Simulation summary

* La3HfBi5 [P6_3/mcm], r²SCAN geometry: LAK + Boltzmann transport with a constant relaxation time (remark: the same calculation in r2SCAN missed its lab check on Hall coefficients for a constant mean free path; without dispersion, so weakly bound layers or chains may lie too far apart; so anisotropic that a polycrystal's value can lie far from the mean) ordinary R_H at 295 K (H ∥ a, low-field limit, negative if electron-like) 11.1 ×10⁻¹⁰ m³/C, ordinary Hall resistivity per unit field ρ_H/B at 295 K for weak B along c (negative for electron-like conduction) -12.1 ×10⁻¹⁰ m³/C, direction-averaged ordinary low-field Hall coefficient R_H at 295 K (negative for electrons) 3.39 ×10⁻¹⁰ m³/C
* Σ5 (310)[001] symmetric tilt grain boundary in diamond-cubic Ge: r2SCAN largest interstitial void radius, measured to the nearest nucleus 2.63 Å
* the gas-phase dissociative electron attachment e⁻ + GaH2(NH2) → GaH(NH2) + H⁻: B2GP-PLYP-D3(BJ)//ωB97X-D3(BJ) (remark: not checked against measurements) thermodynamic threshold energy at 0 K 2.90 eV
* gaseous Si(O)HBr, name: bromohydridooxosilicon: ωB97M-V//ωB97X-D3(BJ) (remark: the ion is at best metastable) adiabatic ionisation potential (AIP) 10.44 eV
* non-crystalline In–Ga–Zn oxide with [In]:[Ga]:[Zn] = 2:1:1, O atom (bonded to 3 In and 1 Ga; 3.10 Å from the defect) at an O vacancy holding two H (charge +2; as one H on metal and a hydroxyl; the missing O was bonded to 3 In; nearest metals In at 1.9 Å, In at 2.1 Å, In at 2.3 Å, In at 3.1 Å and Ga at 3.3 Å): r2SCAN (remark: such values missed their lab check; a learned potential made the glass) ¹⁷O quadrupolar coupling constant C_Q -1.48 MHz, EFG asymmetry parameter η 0.81
* gaseous CdI, name: cadmium monoiodide: PBE0-D3(BJ)//ωB97X-D3(BJ) (remark: not checked against measurements) vertical IP 8.12 eV, adiabatic ionisation potential (AIP) 8.13 eV, electron affinity E(optimized neutral) − E(optimized anion) 2.34 eV
* gas-phase ion-pair formation e⁻ + MoMeCl3 → MoCl3⁻ + CH3⁺ + e⁻: CCSD(T)//ωB97X-D3(BJ) (remark: not checked against measurements) thermodynamic threshold energy at 0 K 9.57 eV
* InGaZnO4 (IGZO) [P2/m], v_O–v_Ga pair, Ga and Zn ordered in rows, charge 0, spin 1/2, on the O site with 2 Ga and 2 Zn at a mean 1.99 Å, about C1 symmetry, nucleus: O with 3 In at 2.10 to 2.11 Å, 3.1 Å from the atom with the most spin: PBEsol on HSE06 geometries isotropic hyperfine interaction with the oxygen-17 nucleus -5.47 MHz, anisotropic ¹⁷O hyperfine coupling constant b (A∥ = a + 2b) -9.65 MHz, ¹⁷O nuclear quadrupole coupling e²Qq/h 2.32 MHz, net unpaired spin inside the atomic Voronoi polyhedron 0.064 electrons
* surface reaction TiCl2(a) → TiCl(a) + Cl(a) on the Si termination of TiSi(210) (unit cell axes b < c < a): harmonic transition-state theory on RPBE//rev-vdW-DF2 log10 of the rate constant of the forward reaction in s⁻¹ at 200 °C 2.2, log10 of the rate constant of the forward reaction in s⁻¹ at 300 °C 4.1, log10 of the rate constant of the forward reaction in s⁻¹ at 400 °C 5.4, base-10 logarithm of the per-site reverse rate constant in s⁻¹ at 300 °C and unit coverages 12.3
* gas-phase reaction ScCp3 + NH3 → ScCp2(NH2) + CpH: transition-state theory on ωB97M(2)//PBE0-D3(BJ) (remark: not checked against measurements; the barrier from the reactants' complex may be much higher) log10(k′/s⁻¹), with k′ the pseudo-first-order rate constant at 100 Pa co-reactant and 200 °C -1.1, log10(k′/s⁻¹), with k′ the pseudo-first-order rate constant at 100 Pa co-reactant and 300 °C -0.5, log10(k′/s⁻¹), with k′ the pseudo-first-order rate constant at 100 Pa co-reactant and 400 °C 0.0
* amorphous WO3 surface bearing 4.1 OH groups per square nanometer, a model of the native oxide on W metal, MoO2Cl2 adsorbed on a full inhibitor layer of acetic acid (bound by AcOH + OH* → C2H3O2* + H2O; 3.4 per nm²), less one molecule per cell,, 1.46 nm² slab cell, gas phase at 10 Pa: transition-state theory on r²SCAN+rVV10 (remark: not checked against measurements; one patch of a glass that a learned potential made; with estimated vibrations) lg θ_eq for molecular adsorption at 400 °C, with no reactions considered -7.5
* non-crystalline In–Ga–Zn oxide with [In]:[Ga]:[Zn] = 5:1:3, O atom (of those within 4 Å) whose 1s level changes most at an O vacancy (charge +2): r²SCAN with a full core hole (remark: such values missed their lab check; a learned potential made the glass; some sites aren't minima in HSE06; some sites include a lasting rearrangement of the glass) chemical shift of the O K-edge NEXAFS onset from the same atom's defect-free value, mean across 16 sites -0.29 eV, minimum signed shift among 16 sites of the O K-edge NEXAFS onset from that of the same atom in the defect-free cell -0.90 eV, ΔE_onset (O K-edge XAS, same atom with defect minus without, max over 16 sites) 0.13 eV, 1σ dispersion of the change in onset position of the oxygen K absorption edge over 16 sites 0.30 eV, ΔE_onset at the O K absorption edge (same atom, with defect minus without), mean over the 3 sites with 2 In + 2 Zn coordination -0.65 eV, ΔE_onset at the O K absorption edge (same atom, with defect minus without), mean over the 4 sites with 3 In + 1 Zn coordination -0.07 eV